Simulation summary

AlCNb2 in R-3m, (0001) biaxial strain, ε = +3% | DFT-HSE06 | calculated band gap: 0.00 eV; vs measured: unstrained AlCNb2 (MAX phase): band gap 0 eV (metallic, no gap)
Ag8F6S in R-3 | DFT-PBEsol | formation energy: -0.76 eV/atom
Al2CuMo3 in P2/m | DFT-PBEsol | volume: 14.4 Å³/atom
Cd2Ge in Fm-3m | WC | calculated band gap: 0.00 eV
AlMn in Pm-3m, (111) biaxial strain, ε = +2% | DFT-HSE06 | calculated band gap: 0.00 eV
Ta2VMo3 in P4/mmm | PET-OMat-S (machine-learned potential) | formation energy: -0.13 eV/atom
CsNaSeF6 in P312, -1% biaxial strain in the (0001) plane | r2SCAN+D3(BJ)-ATM | calculated band gap: 4.89 eV
GaRe5 in Cmmm, (100) biaxial strain, ε = +3% | DFT-HSE06 | lowest optical phonon at the zone centre (negative if imaginary): -26.04 cm⁻¹
CsCaSbCl6 in P312 | DFT-PBEsol | bulk modulus: 13 GPa
bct Si in I4/mmm, [001] axis strained by +1.5%, remaining dimensions unchanged | DFT-r2SCAN | energy relative to the unstrained cell: 2.924 meV/atom | uniaxial stress, positive in tension: 2.906 GPa
Ni3Ta4 in P6/mmm | PET-OMat-S (machine-learned potential) (remark: without LO-TO splitting) | highest zone-center phonon frequency: 330 cm-1
Ge5Si2C in Cmm2 | optB88-vdW | formation energy: 0.27 eV/atom
Al5In2Sb7 in R3m | DFT-HSE06 | formation energy: -0.25 eV/atom
SrIn2I4 in C2/m, -1.6% biaxial strain in the (010) plane | r2SCAN+rVV10 (remark: without LO-TO splitting) | highest zone-center phonon frequency: 139 cm-1
SrPtSeO6 in P312, on the lattice of SrPtWO6 | DFT-r2SCAN | static dielectric constant: 10.7
Ir2O8TaV in Immm | LDA+SOC | density of states within about 0.4 eV of the Fermi level: 0.526 states/eV per atom | largest spin moment on one atom: 0.020 μB
Cd6Se5Te3Zn2 in P3m1 | DFT-r2SCAN | volume: 29.6 Å³/atom
BaSeSO6 in R3, +0.8% biaxial strain in the (0001) plane | HSE06+D3 | strain normal to the (0001) plane: -0.251 %
C3NbSi2 in I-4m2 | SevenNet-l3i5 (machine-learned potential) | formation energy: -0.02 eV/atom
CHf2N2Nb in I4/mmm | DFT-r2SCAN | formation energy: -1.51 eV/atom
As2Ba2Ca2O in I4/mmm | DFT-r2SCAN | lowest optical phonon at the zone centre (negative if imaginary): 68.78 cm⁻¹
Ni3Sc2Y in P4/mmm, using the YSc2Pd3 cell parameters | DFT-PBEsol | resistivity times mean free path, ρλ (along c): 9.519 10⁻¹⁶ Ω m²
Cd4STe4Zn in Cm | DFT-PBEsol | mean electron effective mass: 0.06 m_e
Fe7N2Ni in I4/mmm | DFT-PBEsol | density of states within about 0.2 eV of the Fermi level: 0.920 states/eV per atom | shear modulus (Hill average): 76.92 GPa | Young's modulus (Hill average): 201.7 GPa | elastic constant C11: 274.7 GPa | elastic constant C12: 145.7 GPa | elastic constant C13: 105.0 GPa
Ag4Br5Li in I4/m | DFT-r2SCAN | mean electron effective mass: 0.25 m_e
Rb2WO2F4 in C2/m, on the lattice of K2WO2F4 | r2SCAN0+SOC | calculated smallest direct gap: 5.297 eV
C2GeSi in P-4m2, +3% (001) biaxial strain, out-of-plane dimension fixed | MACE-MPA-0 (machine-learned potential) | energy relative to the unstrained cell: 24.90 meV/atom | mean in-plane stress, positive in tension: 10.87 GPa
spinel CdAl2O4 in Fd-3m | DFT-r2SCAN | static dielectric constant: 9.2
CoPt3 in C2/m | DFT-HSE06 | lowest optical phonon at the zone centre (negative if imaginary): 86.12 cm⁻¹
CdInPTe in R3m | DFT-HSE06 (remark: doubtful: it includes the strain energy of another functional's geometry) | formation energy: -0.38 eV/atom
AsBa2PY2 in Imma, using the Ba2Sc2AsP cell parameters | DFT-r2SCAN | calculated band gap: 0.00 eV
NO2 in P-1, at p = 8 GPa | HSE06+D3 | lowest optical phonon at the zone centre (negative if imaginary): 129.8 cm⁻¹